Computed values

CdHgV4O8 (F-43m) by DFT (LDA) (remark: not the ground state) => largest spin moment on one atom 1.666 μB